DFT results

NiIrCa2 [R3m] (cell parameters taken from Sr2IrNi) was studied in r2SCAN+D3(BJ), where its softest optical mode frequency at q = 0 (negative if unstable) equals 121.4 cm-1. Within PBEsol, AgBiF4 [I41/amd] (+2.4% biaxial strain in the (001) plane, other dimensions held) is found to have a softest optical mode frequency at q = 0 (negative if unstable) of -31.15 cm-1. Sn2As2Te5 [P-3m1] (+1% (0001) biaxial strain) was studied in r2SCAN+rVV10, where its softest optical mode frequency at q = 0 (negative if unstable) equals -50.78 cm-1. Within PET-OMAD-S (machine-learned potential), SnAlZr6 [P4/mmm] is found to have a softest optical mode frequency at q = 0 (negative if unstable) of 107.9 cm-1. Within r²SCAN, Sr2YAgSe4 [P2/m] (at 2 GPa) is found to have a softest optical mode frequency at q = 0 (negative if unstable) of 31.04 cm-1, a mean electronic dielectric constant ε∞ of 6.158 and a direction-averaged n(0) of 2.481. Within HSE06, InBa5 [P4/mmm] is found to have a softest optical mode frequency at q = 0 (negative if unstable) of 21.66 cm-1. Within PBEsol, ordered Hf0.5Zr0.5O2 [Pmmn] (applied [010]–[100] shear of +0.75%) is found to have a softest optical mode frequency at q = 0 (negative if unstable) of 37.74 cm-1, an orientation-averaged phonon thermal conductivity at 300 K of 3.403 W/(m·K) and a direction-averaged lattice contribution to the thermal conductivity at 300 K with every element isotopically pure of 3.407 W/(m·K). NiZnMg2 [P4/mmm] was studied in LDA, where its softest optical mode frequency at q = 0 (negative if unstable) equals 78.01 cm-1.